Calculated properties

At the optB88-vdW on rev-vdW-DF2 geometries level, an ordered monolayer of C6H6O (R-OH → RO* + H*, R = phenyl, H* on a surface anion) on bare tetragonal SrTiO3(001), SrO-ended (remark: this kind of calculation missed its lab check) shows a packing density with the lowest energy per molecule (out of 2.2, 3.3 and 4.95) of 2.20 molecules/nm².

According to DFT-r2SCAN, O_{i} in ZB GaAs (charge -2, Td symmetry, local vibrational mode: the only one, 3-fold degenerate) has a share of the mode's kinetic energy (on the defect's O) of 0.89.

According to r2SCAN+rVV10//rev-vdW-DF2, the reaction MoO2Cl2* → MoOCl2* + O* on Mo(321) precovered with 7.2 CH3 per nm² (1.11 nm² cell) (remark: the same calculation in rev-vdW-DF2 missed its lab check on clean surfaces' barriers; the saddle has no imaginary mode on a rigid slab; the layer rearranges into a higher form than its reference, and a lower one may exist; the search may have missed a lower arrangement of the layer) has an energy of the transition state relative to the gas-phase reactant of -3.76 eV and an energy of the transition state less that on the clean surface, both relative to the gas of 2.81 eV.

According to DFT-PBEsol, the band of the antisymmetric C-H stretch of CH3 bonded to Si (6 modes per cell) at the reacting site before the step O-SiMe3* + Al2Me6 → O-Al2Me5* + SiMe4 (earlier: SiMe3(NMe2) binds at O-H and loses NMe2 as HNMe2) on α-cristobalite SiO2(101) with 4.9 single silanols per nm² (1.6 nm² cell) has a mean length of the stretching bonds of 1.104 Å.

According to r2SCAN + Kubo-Greenwood on PBEsol geometries, Cr randomly substituted for Ti in TiSi2 (space group Fddd, #70) (36% of Ti sites or 11.9 defects per 100 total sites, initial magnetic moments parallel, no phonons, isotropic average) (remark: this functional tends to overestimate metals' moments) has a residual resistivity of one spin channel alone (spin parallel to the starting moments) of 570 μΩ cm and a residual resistivity of one spin channel alone (spin antiparallel to the starting moments) of 180 μΩ cm.

According to transition-state theory on r2SCAN+rVV10 with PBEsol's prefactor, a single Ni adatom at a close-packed step of Nb(110) (remark: this method missed its lab check on barriers; the slab's magnetism may be an artefact) has a rate per path of hopping on the terrace (25 °C) of 240000 s⁻¹, a rate per path of hopping on the terrace (100 °C) of 5.7e+06 s⁻¹, a rate per path of hopping on the terrace (250 °C) of 2.1e+08 s⁻¹ and a rate per path of hopping on the terrace (400 °C) of 1.6e+09 s⁻¹.

According to PBE0-D3(BJ)/SMD//B3LYP-D4, the aqueous cleavage of the Sn-O bond of Sn(OH)3-OSn(OH)3 (a cluster model of SnO2) by two HF (3 further explicit waters, etchant at 1 mol/L, its parts already together, a path on which the metal first binds the new group) (remark: this method missed its lab check; includes the metal's uptake of water; the metal may hold too few waters; forms with a further bridge, which can be much lower, were left out) has a Gibbs energy of the second transition state relative to the separated reactants (Sn-F forms and H transfer, 25 °C) of -81.8 kJ/mol.

According to LAK on r2SCAN geometries, a Zn atom (bonded to 4 O; 2.39 Å from the defect) at interstitial H (charge -1; as a hydroxyl; nearest metals Zn at 2.4 Å, Ga at 2.6 Å, Zn at 2.6 Å, Ga at 2.7 Å and Zn at 2.8 Å) in amorphous In-Ga-Zn oxide (In:Ga:Zn = 1:1:4) (remark: such values missed their lab check; a learned potential made the glass; the structure isn't a minimum in HSE06; it may ionize in a larger cell; metals trap two of the electrons, and in HSE06 such forms are almost never as stable as charge +1; includes a lasting rearrangement of the glass) has a quadrupole coupling C_Q of ⁶⁷Zn of 15.9 MHz.

At the DD-r2SCAN level, Ca_{Ga}–Hf_{Ga} in beta-Ga2O3 (space group C2/m, #12) (most stable geometry for each charge state) (remark: the supercell may bias an open shell's anisotropy; not checked against measurements) shows a lowest principal value of the elastic dipole (positive if it expands the crystal) (charge +1, Fermi level at the valence band top) of 22.6 eV, a middle principal value of the elastic dipole (positive if it expands the crystal) (charge +1, Fermi level at the valence band top) of 27.1 eV and a highest principal value of the elastic dipole (positive if it expands the crystal) (charge +1, Fermi level at the valence band top) of 30.5 eV.

At the transition-state theory on HSE06-D3(BJ)//r2SCAN+rVV10 level, the etch step (*Ge)3Ge(NH2) + H2O(g) → (*Ge)2Ge(NH2)(OH) + *GeH (H2O breaking the Ge-Ge back bond) on (111)-oriented germanium in which every top surface atom carries one H atom (simulation box with 1.25 nm² in-plane area) (remark: r2SCAN+rVV10 missed its lab check on barriers) shows a log10 of the rate of crossing the barrier in s⁻¹ (from the gas at 1 Torr, per free site, 25 °C) of -30.0, a log10 of the rate of crossing the barrier in s⁻¹ (from the gas at 1 Torr, per free site, 250 °C) of -16.4, a log10 of the rate of crossing the barrier in s⁻¹ (from the gas at 1 Torr, per free site, 600 °C) of -9.0, a log10 of the rate constant of crossing the barrier in s⁻¹ (from the adsorbed state, 25 °C) of -26.0, a log10 of the rate constant of crossing the barrier in s⁻¹ (from the adsorbed state, 250 °C) of -10.5 and a log10 of the rate constant of crossing the barrier in s⁻¹ (from the adsorbed state, 600 °C) of -2.2.

According to DFT-r2SCAN, B trapped at a vacancy of Si in VSi2 (space group P6222) (B next to 5 Si and 5 V) (remark: not checked against measurements) has a binding energy of interstitial B to the vacancy (positive if they attract, without zero-point energy) of 2.24 eV and a binding energy of interstitial B to the vacancy (positive if they attract, with zero-point energy) of 2.31 eV.

At the ωB97X-D3(BJ) level, the product complex of the gas-phase ligand exchange Al(CH3)F2 + Al(CH3)3 → Al(CH3)2F + Al(CH3)2F (spin-zero state) shows an entropy at 298 K and 1 bar relative to the separated reactants of -187.7 J/(mol K), a F-Al distance (additional bond between the two reactants) of 1.84 Å, a F-Al Mayer bond order (additional bond between the two reactants) of 0.56 and a total Hirshfeld charge on the first reactant's atoms of 0.00 e.

According to TASK, oxygen vacancy near the interface of silicon (001) with HfSiO4 (0.4 Å deep in a-HfSiO4 from interface 1 (top (001) surface of Si)) (remark: one site in one model; one charge is only metastable; a lower structure may be missing; the same calculation in HSE06 missed its lab check) has a transition level above valence band of Si (+2/+1) of -0.41 eV and a transition level above valence band of Si (+2/0) of -0.40 eV.

According to rev-vdW-DF2, the band of the O-Zn stretch of Zn bonded to two O (mixed with the In-O stretch of O bonded to Ga, In and Zn; one mode per cell) at the reacting site after the step O-H* + O-ZnEt* → (O)2Zn* + C2H6 (earlier: ZnEt2 binds at O-H and loses Et as C2H6) on amorphous InGaZnO4 with 6.9 OH per nm² (1.2 nm² cell) (remark: not checked against measurements; one small patch, and a learned potential made the glass; the product may have lower forms) has an infrared intensity (per cell, field normal to the surface) of 24 km/mol.

At the transition-state theory with Eckart tunneling on CCSD(T)//ωB97X-D3(BJ) level, the silyl-transfer reaction RuCl4 + SiHCl3 → Ru(SiCl3)Cl3 + HCl in the gas phase (remark: not checked against measurements; a ground state's spin is unsure; its basis overbinds saddles with such heavy atoms, so the barrier is probably too low) shows a log10 of the rate constant in cm³ molecule⁻¹ s⁻¹ (100 °C, high-pressure limit) of -26.5, a log10 of the rate constant in cm³ molecule⁻¹ s⁻¹ (200 °C, high-pressure limit) of -23.9, a log10 of the rate constant in cm³ molecule⁻¹ s⁻¹ (300 °C, high-pressure limit) of -22.3 and a log10 of the rate constant in cm³ molecule⁻¹ s⁻¹ (400 °C, high-pressure limit) of -21.0.

At the r2SCAN+rVV10 level, the ligand transfer F* + CF3COOH → CF3COO* + HF, which hands CF3COO to a top La atom (originally bonded to 9 F) on LaF3(0001) (1.33 nm² cell) (remark: the saddle covers only part of the step; the saddle may be that of another motion) shows a zero-point correction to the activation barrier (from the adsorbed state) of -0.04 eV and a zero-point correction to the transition-state energy (relative to the separated reactants) of -0.01 eV.

At the DFT-r2SCAN level, an In atom (bonded to 5 O; 2.87 Å from the defect) at interstitial H (charge +1; as a hydroxyl; nearest metals In at 2.6 Å, In at 2.7 Å, In at 2.8 Å, In at 2.9 Å and In at 2.9 Å) in amorphous In2O3 (remark: such values missed their lab check, which had only other elements; a learned potential made the glass) shows a quadrupole coupling C_Q of ¹¹⁵In of 346 MHz and a field-gradient asymmetry η of 0.42.

At the HSE06-D3(BJ) on r2SCAN+rVV10 geometries level, bilayer GaS (parallel, AbbA BccB → AbbA CaaC sliding) (ε_biaxial = +4%, registry given bottom first, anions in caps) (remark: not checked against measurements) shows a change in the electrostatic potential step (vacuum above minus below) of -16.8 mV and a switchable 2D polarization (half the magnitude of the change in the vertical dipole per area) of 0.074 pC/m.

According to RPBE//rev-vdW-DF2, Al(CH3CH(CH2)CH3)(dmap) adsorbed on Al/Cu-terminated η2-CuAl(001) (axes b < c < a) (dmap: 1-dimethylamino-2-propoxide) (remark: the same calculation in rev-vdW-DF2 missed its lab check) has a formation energy (against Al(s), CH4(g), H2O(g), NH3(g) and H2(g)) of 7.41 eV.

According to DFT-r2SCAN, S diffusion along the coincidence interface of Ir(111) with N-terminated wurtzite AlN(000-1) (matched at 4:3 surface cells, rotated by 30°, AlN strained by 1% and 1%) (remark: this method missed its lab check; an idealized interface) has an energy of the substitutional S above the most stable state of S there of 0.45 eV and an energy of the S interstitial or interstitialcy above the most stable state of S there of 0.00 eV.

According to DFT-HSE06, interstitial H near the Ge(001)/GeO2 interface (5.0 Å into the amorphous GeO2 from interface 1, bonded to 1 O at charge +1, bonded to 1 O at charge -1, Fermi level at the VBM of Ge, against H2 molecules) (remark: one site in one model; includes a wider rearrangement of the stack; the H stays a proton, with its electrons on the stack's own atoms; not converged with the cell's size; not checked against measurements) has a formation energy (charge -1) of 0.79 eV.

At the rev-vdW-DF2 level, the elementary step Ir(cod)(ads) + O(ads) → Ir(cyclo[CCH2CH2CHCHCH2CH2CH])(ads) + OH(ads) on Ir(100) (cod: 1,5-cyclooctadiene) shows a C-H distance in the transition state (breaking bond) of 1.33 Å, a H-O distance in the transition state (forming bond) of 1.38 Å, a magnitude of the transition state's imaginary frequency (rigid slab) of 1321 cm-1, a net Bader charge on the adsorbate in the transition state of -0.42 e and a zero-point correction to the forward barrier of -0.20 eV.

According to HSE06 ΔSCF, an Al atom (bonded to 4 O at 1.78 to 1.89 Å; 1.9 Å from the defect's centre; 2.9 Å into the amorphous Al2O3 from the interface) at an O vacancy (charge 0; 3.3 Å into the amorphous Al2O3 from the interface) in a stack of amorphous In3GaZn2O8 capped with amorphous Al2O3 (remark: atoms' shifts narrowly missed their lab check; one small model of the interface; the frozen core made Al's shifts 12% off in test molecules) has a core-level Al 2p binding-energy shift (relative to the same atom without the defect) of -0.60 eV.

According to TASK on r2SCAN+rVV10 geometries, a shorted capacitor of polar (Pca21) Hf0.5Zr0.5O2 (111) between Pt(111) electrodes (6 cation planes thick, ordered alloy, fcc Pt strained to fit the film, abrupt single-domain model, polarization counted from cubic fluorite, with Nb in place of all the outermost cations and 1/2 O added for each outermost cation at its top interface, polarized away from the top interface) (remark: not checked against measurements; an electrode reconstructed; an electrode reconstructed in the reference capacitor) has a shift of the top interface's electron barrier from the stoichiometric interface's of -0.57 eV.